Calculated properties

Within HSE06 hybrid DFT, Ge2 Nb1 Si4 V2 (Fmm2) is found to have an atomic volume of 14 Å³ per atom.
Sc5Al (P-62m) was studied in GGA-PBEsol, where its atomic volume equals 22 Å³ per atom.